Calculated properties

| crystal | space group | system | method | volume per atom [Å³/atom] |
|---|---|---|---|---|
| In2PAs | R3m | +1.5% biaxial strain in the (0001) plane | GGA-PBEsol | 27.4 |